{"compound": "amorphous-phase La₂Si₂O₇", "system": "reaction La-O + CH3OH → La-OCH3 + H-O of one molecule with one La-O bond, for the bond with the lowest-energy transition state found", "method": "PBE0-D3(BJ) on r2SCAN+rVV10 geometries", "remark": "barely checked against measurements; a learned potential made the glass; probably about 0.2 eV too low, to judge by coupled cluster on molecules; the search is unsure in glasses with a metal; the molecule may have easier ways to react", "activation energy relative to the molecule's lowest-energy state next to the bond [eV]": 0.46}